Crystal	System	Functional	Remark	Electronic reaction energy [eV]	Reaction free energy with each gas at 1 bar (200 °C) [eV]	Reaction free energy with each gas at 1 bar (300 °C) [eV]	Reaction free energy with each gas at 1 bar (400 °C) [eV]
reaction Ru(PhEt)(chd)(g) + 28 H2O(g) → Ru(s) + 14 CO2(g) + 37 H2(g)	PhEt: ethylbenzene, chd: 1,3-cyclohexadiene	optB88-vdW//rev-vdW-DF2	this method missed its lab check, putting depositions too far uphill	11.40	-6.45	-8.80	-11.26